DFT results

Crystal; Space group; System; Method; Remark; Result
GaWMoO6; Pc, #7; -; r²SCAN+U and HSE06; -; static dielectric constant κ 25.9
BaHg2O2Cl2; P4/mbm, #127; -; r²SCAN; -; specific isochoric heat capacity c_v at T = 298 K 0.246 J g⁻¹ K⁻¹
Ca2BrClF2; P4mm, #99; 600 K; r²SCAN+rVV10; -; "median phonon MFP for thermal transport 3.9 nm; median group velocity of heat-carrying phonons 2.7 km s⁻¹; median phonon lifetime (heat-carrying modes) 1.6 ps"
Sr2SnTe3; Immm; -; r²SCAN+rVV10; "has imaginary modes; without LO-TO splitting"; highest Γ-point phonon frequency 143 cm^-1
AgAuS4; P2/c; -; r²SCAN; -; specific isochoric heat capacity c_v at T = 298 K 0.312 J g⁻¹ K⁻¹
GeNb2O6; Cc, #9; -; r²SCAN; -; "max. thickness-shear k² 2.6 %; largest effective transverse piezoelectric coefficient of a clamped film 0.82 C/m²; maximum thin-film energy harvesting figure of merit 2.2 GPa"
C4H4BrN2NaO3; C2/c, #15; -; r²SCAN+rVV10; -; "mean Na on-site force constant 50 N/m; mean C on-site force constant 875 N/m; mean O on-site force constant 479 N/m; mean N on-site force constant 796 N/m; mean H on-site force constant 229 N/m; mean Br on-site force constant 38 N/m"
Sr3Mg2Cu2P4; P-3m1, #164; -; r²SCAN; -; "single-axis rms displacement u_rms (Sr, 0 K) 0.042 Å; single-axis rms displacement u_rms (Mg, 0 K) 0.055 Å; single-axis rms displacement u_rms (Cu, 0 K) 0.047 Å; single-axis rms displacement u_rms (P, 0 K) 0.051 Å"
Cr2VS4; C2/m; -; HSE06; -; "high-frequency dielectric constant ε_∞ 8.89; refraction index 2.98; optical anisotropy Δn 0.132; optical reflectivity at photon energies below E_g 0.248; electronic part of the polarisability (α_el) 20.3 Å³ per formula unit"
SrUO4; R-3m, #166; holes in the valence band; r²SCAN + SOC; -; "Seebeck coefficient at 900 K and a carrier concentration of 1e+18 cm⁻³ 845 μV K⁻¹; Seebeck coefficient at 900 K and a carrier concentration of 1e+19 cm⁻³ 647 μV K⁻¹; Seebeck coefficient at 900 K and a carrier concentration of 1e+20 cm⁻³ 448 μV K⁻¹; Seebeck coefficient at 900 K and a carrier concentration of 1e+21 cm⁻³ 251 μV K⁻¹"
NaP4N7; C2/c; at 600 K; r²SCAN; -; "a-axis lattice thermal conductivity 6.1 W/(m K); lattice thermal conductivity along the b axis 8.1 W/(m K); lattice part of the thermal conductivity along c 14 W/(m K)"
MgSnN2; Pna2_1, #33; 600 K; r²SCAN; -; "a-axis lattice thermal conductivity 20 W/(m K); lattice thermal conductivity along the b axis 19 W/(m K); lattice part of the thermal conductivity along c 21 W/(m K)"